First-principles data

alpha-quartz SiO₂, Hᵢ center, charge 0, spin 1/2, about C2 symmetry, nucleus: O with 2 Si at 1.61 Å, 2.36 Å from the atom with the most spin, mean of 2 alike; r2SCAN on HSE06 geometries (remark: this charge is never the stable one); CQ(¹⁷O): -5.20 MHz; spin density integrated over the atom's Voronoi cell: 0.025 electrons
monoclinic HfO₂, Fe(Hf) center, charge -2, spin 2, about C1 symmetry, nucleus: O with 2 Hf at 1.99 to 2.01 Å and 1 Fe at 2.15 Å, 2.15 Å from the atom with the most spin; r2SCAN on HSE06 geometries; CQ(¹⁷O): -0.37 MHz; spin density integrated over the atom's Voronoi cell: 0.061 electrons
α-Al₂O₃ (space group R3̄c), v(Al)–Si(Al) complex, charge +1, spin 3/2, about C3 symmetry, nucleus: O with 4 Al at 1.86 to 2.07 Å, 2.28 Å from the atom with the most spin, mean of 3 alike; r2SCAN on HSE06 geometries (remark: the ground state is unsure); CQ(¹⁷O): 3.47 MHz; spin density integrated over the atom's Voronoi cell: 0.161 electrons